Crystal; Space group; Functional; Average electron effective mass [m_0]; experiment
AuGaS₂; Fdd2; DFT (r2SCAN); 0.27; -
α-KMo₂O₂(PO₄)(P₂O₇); -; r²SCAN+U; 14.00; -
C6H6MnO6S; Pnma; r²SCAN+rVV10; 3.90; -
Rb₂NaLiO₂; Ibam; r²SCAN+rVV10; 0.40; -
CsAgPtBr6; P312; r²SCAN+rVV10; 4.90; -
HoInSe₂; R3̄m; r²SCAN+rVV10; 0.72; -
anatase-type SnO2; I41/amd; DFT (r2SCAN); 0.25; SnO2 (P42/mnm): electron mass = 0.3 m_e (density-of-states)
3R-AgFeO₂; -; r²SCAN+U; 1.30; -